Computed values

Within DD-RSH-CAM, an O vacancy in cubic dysprosium(III) oxide is found to have a ZPL (h⁺ capture at q = +1) of 4.14 eV, a relaxation energy E_rel (hole capture, initial charge +1) of 0.99 eV, a mean phonon energy E_ph for capture of a hole by the +1 charge state of 49 meV, a Huang–Rhys factor S (lower bound, hole capture, q = +1) of 20.2, a classical barrier for nonradiative hole capture in charge state +1 of 2.52 eV and a peak photon energy emitted if hole capture by the +1 charge state is radiative of 3.15 eV.